First-principles data

Calculations on RbKZnS in F-43m with AM05 yield a hole mass (harmonic mean over directions) of 0.645 m_e and an elastic constant C12 of 16.26 GPa. With r2SCAN, we obtain for CaPb2Te3 in No. 164 a hole mass (harmonic mean over directions) of 0.210 m_e, a shear modulus (Hill average) of 24.87 GPa, a Young's modulus (Hill average) of 62.18 GPa, an elastic constant C11 of 72.02 GPa and an elastic constant C12 of 20.48 GPa. With PBEsol, we obtain for Ge7S2SeTe4 in No. 160 (remark: doubtful: the gap is so narrow that the bands may be inverted) a hole mass (harmonic mean over directions) of 0.707 m_e. Calculations on C10H10Cl2HgN6O2 in P-1 with r²SCAN+rVV10 (remark: doubtful) yield a hole mass (harmonic mean over directions) of 1.728 m_e. With MVS, we obtain for SrCaSnPbTe4 in No. 10 a hole mass (harmonic mean over directions) of 0.327 m_e. With HLE17, we obtain for monoclinic ZrO2 in P21/c (+4.5% shear strain between [100] and [010]) (remark: doubtful) a hole mass (harmonic mean over directions) of 2.488 m_e. With TASK, we obtain for BaAs2O4 in No. 166 a hole mass (harmonic mean over directions) of 0.906 m_e. Calculations on Sc2Si4O11 in P-1 with MGGAC (remark: doubtful) yield a hole mass (harmonic mean over directions) of 5.861 m_e.